First-principles data

Compound & Space group & System & Theory & Remark & Isotropic ⁹¹Zr hyperfine coupling a [MHz] \\
\hline
ordered Hf$_{0.5}$Zr$_{0.5}$O$_2$ & Pc & (W$_\text{Hf}$–Al$_\text{Zr}$) defect complex, polar orthorhombic phase, Hf and Zr in alternate (001) planes, charge +2, spin 1/2, about C1 symmetry, nucleus: Zr with 7 O at 2.05 to 2.53 Å, 2.53 Å from the atom with the most spin & PBEsol on HSE06 geometries & the isotropic part is numerically unsure by about 3 MHz; the isotropic part lacks core polarization & 4.08 \\
zircon-type ZrSiO$_4$ & - & (v$_\text{O}$–N$_\text{O}$) defect complex, charge +2, spin 1/2, about Cs symmetry, nucleus: Zr with 6 O at 2.01 to 2.22 Å and 1 N at 2.28 Å, 2.28 Å from the atom with the most spin & DD-PBE0 on HSE06 geometries & the isotropic part is numerically unsure by about 3 MHz; the isotropic part lacks core polarization & 10.5 \\
m-ZrO$_2$ & - & (Ti$_\text{Zr}$–Sc$_\text{Zr}$) defect complex, charge 0, spin 1/2, about C1 symmetry, nucleus: Zr with 7 O at 2.04 to 2.26 Å, 2.18 Å from the atom with the most spin & r2SCAN on HSE06 geometries & a lower, rearranged state exists; the isotropic part is numerically unsure by about 3 MHz; the isotropic part lacks core polarization; in a test radical the isotropic part was over 25% off the all-electron value & 9.63 \\
wurtzite AlN & P63mc & C on N's site next to Zr on Al's site, charge -1, spin 1/2, about Cs symmetry, nucleus: Zr with 4 N at 2.09 to 2.78 Å and 1 C at 2.14 Å, part of the defect and with the most spin & HSE & hardly checked against measurements for such a metal; much of the isotropic part may be the PAW potential's error; the isotropic part is numerically unsure by about 3 MHz; the orbital term is left out, and may be large; the isotropic part lacks core polarization & 54.9 \\
monoclinic HfO$_2$ & P2$_1$/c & (N$_\text{i}$–Zr$_\text{Hf}$) defect complex, charge 0, spin 1/2, about C1 symmetry, nucleus: Zr with 7 O at 2.05 to 2.32 Å and 1 N at 2.73 Å, part of the defect, 2.73 Å from the atom with the most spin & r2SCAN on HSE06 geometries & this charge is never the stable one; the isotropic part is numerically unsure by about 3 MHz; the isotropic part lacks core polarization; in a test radical the isotropic part was over 25% off the all-electron value & 5.92 \\